Simulation summary

At the PET-OMat-S (machine-learned potential) level, Sn₃Ge₃Si₂ (space group Pmm2) shows a Voigt–Reuss–Hill shear modulus of 31.03 GPa, a polycrystalline Young's modulus (Hill) of 77.19 GPa, a VRH Poisson's ratio of 0.244, a H_V (empirical estimate) of 4.685 GPa, a speed of sound (longitudinal, polycrystalline) of 4.382 km s⁻¹ and a polycrystalline shear wave velocity of 2.550 km s⁻¹.

According to GGA-PBEsol, Ba₂SmZrO₆ (space group C2/m) has a Voigt–Reuss–Hill shear modulus of 49.14 GPa, a polycrystalline Young's modulus (Hill) of 131.1 GPa, a highest spin moment of any atom of 4.468 Bohr magnetons, a VRH Poisson's ratio of 0.334, a speed of sound (longitudinal, polycrystalline) of 5.450 km s⁻¹ and a polycrystalline shear wave velocity of 2.724 km s⁻¹.

At the GGA-PBEsol level, ScIn₂YN₄ (space group C2/m) shows a Voigt–Reuss–Hill shear modulus of 95.48 GPa, a polycrystalline Young's modulus (Hill) of 243.7 GPa, a VRH Poisson's ratio of 0.276, a speed of sound (longitudinal, polycrystalline) of 6.687 km s⁻¹ and a polycrystalline shear wave velocity of 3.718 km s⁻¹.

According to GGA-PBEsol, SrZrF₆ (space group Fm3̄m) has a Voigt–Reuss–Hill shear modulus of 18.95 GPa, a polycrystalline Young's modulus (Hill) of 50.57 GPa, a second-order elastic constant C11 of 134.3 GPa, a second-order elastic constant C12 of 9.22 GPa and a second-order elastic constant C44 of 5.94 GPa.

According to MACE-MPA-0 (machine-learned potential), Ga2Y3N5 (space group R3m) has a Voigt–Reuss–Hill shear modulus of 24.61 GPa, a polycrystalline Young's modulus (Hill) of 68.17 GPa, a second-order elastic constant C11 of 143.4 GPa, a second-order elastic constant C12 of 75.43 GPa, a second-order elastic constant C13 of 72.15 GPa and a second-order elastic constant C33 of 165.4 GPa.

At the SevenNet-l3i5 (machine-learned potential) level, HgMg3S3Te (space group R3m) shows a Voigt–Reuss–Hill shear modulus of 14.89 GPa, a polycrystalline Young's modulus (Hill) of 40.37 GPa, a second-order elastic constant C11 of 69.01 GPa, a second-order elastic constant C12 of 36.38 GPa, a second-order elastic constant C13 of 33.22 GPa and a second-order elastic constant C33 of 74.91 GPa.

At the PET-MAD-S 1.6 (machine-learned potential) level, Ti3Mo (space group Immm) shows a Voigt–Reuss–Hill shear modulus of 50.03 GPa, a polycrystalline Young's modulus (Hill) of 133.8 GPa, a VRH Poisson's ratio of 0.337, a speed of sound (longitudinal, polycrystalline) of 5.872 km s⁻¹, a polycrystalline shear wave velocity of 2.911 km s⁻¹ and a Θ_D (elastic) of 379.4 K. As measured, Ti0.75Mo0.25 (alloy, bcc (β), Im-3m) has a Debye temperature of 320 K (calorimetric, low-temperature specific heat).

At the PET-MAD-S 1.6 (machine-learned potential) level, Ga₂Al₄N₃P₃ (space group Cm) shows a Voigt–Reuss–Hill shear modulus of 70.68 GPa, a polycrystalline Young's modulus (Hill) of 178.4 GPa, a VRH Poisson's ratio of 0.262, a H_V (empirical estimate) of 10.67 GPa, a speed of sound (longitudinal, polycrystalline) of 7.889 km s⁻¹ and a polycrystalline shear wave velocity of 4.482 km s⁻¹.

According to PET-OMAD-S (machine-learned potential), YSn₃Sb₄ (space group Pm3̄m) has a Voigt–Reuss–Hill shear modulus of 18.29 GPa, a polycrystalline Young's modulus (Hill) of 49.21 GPa, a maximum zone-centre vibrational frequency of the computational cell of 170.3 1/cm and a VRH Poisson's ratio of 0.345.

According to PET-MAD-S 1.6 (machine-learned potential), Y₂NbVO₈ (space group I4̄m2) has a Voigt–Reuss–Hill shear modulus of 47.70 GPa, a polycrystalline Young's modulus (Hill) of 127.7 GPa, a maximum zone-centre vibrational frequency of the computational cell of 898.3 1/cm, an enthalpy of mixing ΔH_mix from the I41/amd end members YVO₄ and YNbO₄ of 0.693 meV/atom, a VRH Poisson's ratio of 0.339 and a speed of sound (longitudinal, polycrystalline) of 6.619 km s⁻¹.

According to r²SCAN, TlGeGaF₆ (space group P3) has a Voigt–Reuss–Hill shear modulus of 11.41 GPa, a polycrystalline Young's modulus (Hill) of 29.00 GPa, a second-order elastic constant C11 of 64.57 GPa, a second-order elastic constant C12 of 33.27 GPa and a second-order elastic constant C13 of 11.42 GPa.

At the PET-OMAD-S (machine-learned potential) level, B₇N₄P₃ (space group I4̄m2) shows a Voigt–Reuss–Hill shear modulus of 211.1 GPa, a polycrystalline Young's modulus (Hill) of 493.9 GPa, a second-order elastic constant C11 of 511.3 GPa, a second-order elastic constant C12 of 71.68 GPa, a second-order elastic constant C13 of 146.2 GPa and a second-order elastic constant C33 of 499.2 GPa.

According to SevenNet-l3i5 (machine-learned potential), Zr2VTa (space group R-3m) (remark: not the ground state) has a Voigt–Reuss–Hill shear modulus of 20.10 GPa, a polycrystalline Young's modulus (Hill) of 57.36 GPa, a maximum zone-centre vibrational frequency of the computational cell of 169.8 1/cm, a VRH Poisson's ratio of 0.427, a speed of sound (longitudinal, polycrystalline) of 4.227 km s⁻¹ and a polycrystalline shear wave velocity of 1.510 km s⁻¹.

At the PET-OMat-S (machine-learned potential) level, Ta3W5 (space group Cmmm) shows a Voigt–Reuss–Hill shear modulus of 84.96 GPa, a polycrystalline Young's modulus (Hill) of 229.2 GPa, a VRH Poisson's ratio of 0.349, a speed of sound (longitudinal, polycrystalline) of 4.505 km s⁻¹, a polycrystalline shear wave velocity of 2.171 km s⁻¹ and a Θ_D (elastic) of 283.5 K.

At the PET-OMAD-S (machine-learned potential) level, Ti₃Mo₂ (space group I4/mmm) shows a Voigt–Reuss–Hill shear modulus of 8.86 GPa, a polycrystalline Young's modulus (Hill) of 26.03 GPa, a second-order elastic constant C11 of 191.2 GPa, a second-order elastic constant C12 of 114.9 GPa, a second-order elastic constant C13 of 116.6 GPa and a second-order elastic constant C33 of 166.1 GPa.

According to PET-OMat-S (machine-learned potential), Ca₄PCl₅ (space group C2/m) has a Voigt–Reuss–Hill shear modulus of 13.48 GPa, a polycrystalline Young's modulus (Hill) of 33.52 GPa, a VRH Poisson's ratio of 0.243, a speed of sound (longitudinal, polycrystalline) of 4.287 km s⁻¹, a polycrystalline shear wave velocity of 2.497 km s⁻¹ and a Θ_D (elastic) of 270.6 K.

According to DFT-LDA, Mg5S3Se2 (space group I-4m2) has a Voigt–Reuss–Hill shear modulus of 18.04 GPa, a polycrystalline Young's modulus (Hill) of 48.91 GPa, a second-order elastic constant C11 of 86.92 GPa, a second-order elastic constant C12 of 34.35 GPa and a second-order elastic constant C13 of 49.61 GPa.

At the MACE-MPA-0 (machine-learned potential) level, In₄GaP₅ (space group I4̄) shows a Voigt–Reuss–Hill shear modulus of 30.91 GPa, a polycrystalline Young's modulus (Hill) of 80.93 GPa, a second-order elastic constant C11 of 105.2 GPa, a second-order elastic constant C12 of 49.65 GPa, a second-order elastic constant C13 of 57.47 GPa and a second-order elastic constant C33 of 96.00 GPa.

At the PET-OMat-S (machine-learned potential) level, Ti₂Pt₂GeSi (space group R3m) shows a Voigt–Reuss–Hill shear modulus of 62.96 GPa, a polycrystalline Young's modulus (Hill) of 166.7 GPa, a second-order elastic constant C11 of 254.1 GPa, a second-order elastic constant C12 of 117.1 GPa, a second-order elastic constant C13 of 103.2 GPa and a second-order elastic constant C33 of 266.8 GPa.

At the GGA-PBEsol level, MgPb₂SnTe₄ (space group P2/m) shows a Voigt–Reuss–Hill shear modulus of 25.37 GPa, a polycrystalline Young's modulus (Hill) of 64.35 GPa, a VRH Poisson's ratio of 0.268, a speed of sound (longitudinal, polycrystalline) of 3.345 km s⁻¹, a polycrystalline shear wave velocity of 1.883 km s⁻¹ and a Θ_D (elastic) of 198.6 K.

At the SG4 level, Mg₃CdO₄ (space group Cmmm) shows a Voigt–Reuss–Hill shear modulus of 91.58 GPa, a polycrystalline Young's modulus (Hill) of 229.1 GPa, a VRH Poisson's ratio of 0.251, a speed of sound (longitudinal, polycrystalline) of 7.427 km s⁻¹, a polycrystalline shear wave velocity of 4.283 km s⁻¹ and a Θ_D (elastic) of 649.3 K.

According to PET-OMAD-S (machine-learned potential), MgSe (space group Cmc21) has a Voigt–Reuss–Hill shear modulus of 11.28 GPa, a polycrystalline Young's modulus (Hill) of 31.42 GPa, a maximum zone-centre vibrational frequency of the computational cell of 301.8 1/cm, a VRH Poisson's ratio of 0.393, a speed of sound (longitudinal, polycrystalline) of 4.411 km s⁻¹ and a polycrystalline shear wave velocity of 1.855 km s⁻¹.

According to PET-OMat-S (machine-learned potential), Nb₂Mo₄CuPt (space group Pmmm) has a Voigt–Reuss–Hill shear modulus of 58.00 GPa, a polycrystalline Young's modulus (Hill) of 159.1 GPa, a VRH Poisson's ratio of 0.372, a speed of sound (longitudinal, polycrystalline) of 5.131 km s⁻¹, a polycrystalline shear wave velocity of 2.318 km s⁻¹ and a Θ_D (elastic) of 309.3 K.

At the rVV10 level, In₂Ga₄Te₃SSe₂ (space group Cm) shows a Voigt–Reuss–Hill shear modulus of 12.79 GPa, a polycrystalline Young's modulus (Hill) of 32.64 GPa, a maximum zone-centre vibrational frequency of the computational cell of 270.9 1/cm, an enthalpy of mixing ΔH_mix from the Cm end members InGa₂Te₂Se and InGa₂S₂Se of 13.34 meV/atom, a VRH Poisson's ratio of 0.276 and a harmonic average of the effective mass of holes over crystal directions of 0.536 mₑ.

At the SevenNet-0 (machine-learned potential) level, Ca₂MgNAs (space group P4/mmm) shows a Voigt–Reuss–Hill shear modulus of 39.93 GPa, a polycrystalline Young's modulus (Hill) of 101.0 GPa, a second-order elastic constant C11 of 119.1 GPa, a second-order elastic constant C12 of 37.05 GPa, a second-order elastic constant C13 of 46.42 GPa and a second-order elastic constant C33 of 154.2 GPa.

At the PET-OMAD-S (machine-learned potential) level, BaMg2S3 (space group Immm) shows a Voigt–Reuss–Hill shear modulus of 31.09 GPa, a polycrystalline Young's modulus (Hill) of 78.73 GPa, a VRH Poisson's ratio of 0.266, a speed of sound (longitudinal, polycrystalline) of 5.314 km s⁻¹, a polycrystalline shear wave velocity of 3.000 km s⁻¹ and a Θ_D (elastic) of 351.4 K.

At the PET-OMat-S (machine-learned potential) level, BaMg₆Al₂ (space group P4/mmm) shows a Voigt–Reuss–Hill shear modulus of 20.87 GPa, a polycrystalline Young's modulus (Hill) of 52.33 GPa, a second-order elastic constant C11 of 68.94 GPa, a second-order elastic constant C12 of 11.33 GPa, a second-order elastic constant C13 of 29.99 GPa and a second-order elastic constant C33 of 40.69 GPa.

At the PET-OMAD-S (machine-learned potential) level, K₄Pt₂S₂TeSe (space group Cm) shows a Voigt–Reuss–Hill shear modulus of 14.35 GPa, a polycrystalline Young's modulus (Hill) of 37.19 GPa, a VRH Poisson's ratio of 0.296, a speed of sound (longitudinal, polycrystalline) of 3.104 km s⁻¹, a polycrystalline shear wave velocity of 1.671 km s⁻¹ and a Θ_D (elastic) of 186.5 K.

According to GGA-PBEsol, Ag2ZnGeS3Te (space group Cm) has a Voigt–Reuss–Hill shear modulus of 18.84 GPa, a polycrystalline Young's modulus (Hill) of 51.31 GPa, a VRH Poisson's ratio of 0.362, a speed of sound (longitudinal, polycrystalline) of 4.057 km s⁻¹, a polycrystalline shear wave velocity of 1.887 km s⁻¹ and a Θ_D (elastic) of 223.6 K.

According to PET-OMat-S (machine-learned potential), Sn5GeSi3C3 (space group P31m) has a Voigt–Reuss–Hill shear modulus of 31.14 GPa, a polycrystalline Young's modulus (Hill) of 81.35 GPa, a maximum zone-centre vibrational frequency of the computational cell of 500.7 1/cm, an enthalpy of mixing ΔH_mix from the P3m1 end members Ge₂SiC and Sn₂SiC of 56.55 meV/atom, a VRH Poisson's ratio of 0.306 and a H_V (empirical estimate) of 4.701 GPa.

According to GGA-PBEsol, Pb2Ge2S3Se (space group R-3m) has a Voigt–Reuss–Hill shear modulus of 39.39 GPa, a polycrystalline Young's modulus (Hill) of 97.88 GPa, a second-order elastic constant C11 of 110.0 GPa, a second-order elastic constant C12 of 27.66 GPa, a second-order elastic constant C13 of 48.56 GPa and a second-order elastic constant C33 of 101.5 GPa.

At the GGA-PBEsol level, Hg₂SSe (space group P6₃mc) shows a Voigt–Reuss–Hill shear modulus of 14.76 GPa, a polycrystalline Young's modulus (Hill) of 40.65 GPa, a second-order elastic constant C11 of 75.80 GPa, a second-order elastic constant C12 of 48.46 GPa, a second-order elastic constant C13 of 39.76 GPa and a second-order elastic constant C33 of 87.61 GPa.